Calculated properties

F-43m YNiSb(110) on F-43m CdSe(110)
functional: r2SCAN+rVV10 with HSE06 band edges
VBO (YNiSb relative to CdSe): 1.54 eV
CBO (YNiSb relative to CdSe): 0.55 eV

Sb in place of Ge or Si at the interface of NiSi0.5Ge0.5(010) on Si0.5Ge0.5(001), 1.62×10¹⁴ per cm²
functional: DFT (r2SCAN)
remark: an idealized interface; this method failed its lab check
change in the conduction-band Schottky barrier with dopant segregation (doped − undoped): -0.17 eV

Pm-3m Ca3SnO(110) on P-4m2 HgCdTe2(100) [zincblende (110)]
functional: r2SCAN+rVV10 with HSE06 band edges
VBO (Ca$_{3}$SnO relative to HgCdTe$_{2}$): 1.47 eV
CBO (Ca$_{3}$SnO relative to HgCdTe$_{2}$): 1.28 eV

crystalline Os$_{3}$Tc/a-Al$_{2}$O$_{3}$ gate stack, interfacial oxygen 4.5 nm⁻²
functional: DFT (r2SCAN)
remark: a learned potential made the glass
Φ$_{m}$ of the separated electrode: 5.654 eV
unrelaxed W$_{sep}$: 1.386 J/m2

AlNi/a-HfO$_{2}$ gate stack
functional: r2SCAN with HSE06 band edges
remark: a learned potential made the glass; doubtful
hole barrier height: 4.072 eV

FeP$_{2}$(010) [Pnnm] contacted by TaC(100) [Fm$\bar{3}$m]
functional: r2SCAN+rVV10 with HSE06 band edges
remark: this method failed a lab check: a barrier's change between two metals on one substrate
electron barrier height: 0.31 eV
hole barrier height: 1.30 eV

ZnSe$_{2}$(100) [Pa$\bar{3}$]/GeO$_{2}$(100) [P4$_{2}$/mnm]
functional: r2SCAN+rVV10
work of separation: 0.48 J/m2
closest atomic contact across the interface: 2.11 Å
interface dipole barrier: -1.10 eV

CuGa$_{2}$/AlGaSb$_{2}$(001) Schottky contact
functional: r2SCAN with HSE06 band edges
remark: this method failed its lab check
electron barrier height: 0.59 eV
hole barrier height: 0.26 eV

PbBi$_{2}$Te$_{4}$/ZrSeS heterobilayer
functional: r2SCAN+rVV10 with HSE06 band edges
remark: this method failed a lab check: barrier for holes
VBO (ZrSeS relative to PbBi$_{2}$Te$_{4}$): -0.594 eV

HfGe/Cd$_{2}$SeTe(110) Schottky contact
functional: DFT (r2SCAN)
energy per unit interface area: 0.64 J/m2

MoSe$_{2}$(0001) [P6$_{3}$/mmc] on top of SrZnO$_{2}$(001) [Pnma]
functional: r2SCAN+rVV10 with HSE06 band edges
VBO (MoSe$_{2}$ relative to SrZnO$_{2}$): 1.09 eV
CBO (MoSe$_{2}$ relative to SrZnO$_{2}$): -1.36 eV

Ta$_{2}$Se$_{3}$(10$\bar{1}$) [P2$_{1}$/m]/CdS(10$\bar{1}$0) [P6$_{3}$mc]
functional: r2SCAN+rVV10
closest atomic contact across the interface: 2.87 Å
interface dipole barrier: -0.53 eV

Cd$_{3}$Zr/a-HfO$_{2}$ gate stack
functional: r2SCAN with HSE06 band edges
remark: a learned potential made the glass; doubtful
hole barrier height: 4.176 eV

Sr$_{0.5}$Ca$_{0.5}$Zr$_{0.5}$Sn$_{0.5}$O$_{3}$/KNbO$_{3}$ heterojunction on Ba$_{0.5}$Ca$_{0.5}$SnO$_{3}$(001)
functional: a dielectric-dependent hybrid + SOC
remark: this method failed a lab check: barrier for electrons
CBO (KNbO$_{3}$ relative to Sr$_{0.5}$Ca$_{0.5}$Zr$_{0.5}$Sn$_{0.5}$O$_{3}$): -2.978 eV

HfO$_{2}$(010) [Pbca]/HfN(100) [Fm$\bar{3}$m]
functional: r2SCAN+rVV10
remark: this method missed its lab check
out-of-plane static dielectric constant of the film: 22.6

Ba$_{2}$ZnO$_{3}$(001) [C2/c] on top of BaTiO$_{3}$(100) [P4mm]
functional: r2SCAN+rVV10 with HSE06 band edges
VBO (Ba$_{2}$ZnO$_{3}$ relative to BaTiO$_{3}$): -0.54 eV
CBO (Ba$_{2}$ZnO$_{3}$ relative to BaTiO$_{3}$): 0.64 eV

PtTe(0001) [R$\bar{3}$m]/PdTe$_{2}$(0001) [P$\bar{3}$m1]
functional: r2SCAN+rVV10
work of separation: 0.70 J/m2
closest atomic contact across the interface: 3.45 Å
work function difference (PtTe minus PdTe$_{2}$): -0.01 eV

SrHfO$_{3}$(010) [Pnma] contacted by Ta$_{2}$C(01$\bar{1}$1) [P$\bar{3}$m1]
functional: r2SCAN+rVV10 with HSE06 band edges
remark: this method failed a lab check: a barrier's change between two metals on one substrate
electron barrier height: 1.60 eV
hole barrier height: 4.14 eV

Im-3m Cs(100) on Fm-3m LaP(100)
functional: r2SCAN+rVV10 with HSE06 band edges
remark: this method failed a lab check: a barrier's change between two metals on one substrate
electron barrier height: -0.46 eV
hole barrier height: 0.53 eV

NiSi on Si(110), with segregated O
functional: r2SCAN with HSE06 band edges
remark: this method failed its lab check
electron barrier height: 0.49 eV
hole barrier height: 0.63 eV

Pd$_{3}$Be/a-ZrO$_{2}$ gate stack
functional: DFT (r2SCAN)
remark: a learned potential made the glass; this method failed a lab check: effective work function on HfO₂
effective work function (EWF): 4.585 eV

NbIr$_{3}$/Ga$_{2}$AsSb(110) Schottky contact
functional: DFT (r2SCAN)
energy per unit interface area: 1.23 J/m2

Si$_{3}$Ge(110) [P$\bar{4}$m2] [diamond structure (100)] on top of ZnGeAs$_{2}$(100) [I$\bar{4}$2d], fit 2
functional: hybrid DFT (HSE06)
remark: not checked against measurements
VBO (Si$_{3}$Ge relative to ZnGeAs$_{2}$): -0.37 eV
CBO (Si$_{3}$Ge relative to ZnGeAs$_{2}$): -0.57 eV

PbTe(110) [Fm$\bar{3}$m]/Si$_{3}$N$_{4}$(10$\bar{1}$0) [P6$_{3}$/m]
functional: r2SCAN+rVV10
work of separation: 1.24 J/m2
closest atomic contact across the interface: 2.27 Å
interface dipole barrier: -1.33 eV